Task: estimate the r²SCAN+rVV10 result for Np2AcK3S6 (C2/m).
Answer: calculated band gap with spin-orbit coupling 0.61 eV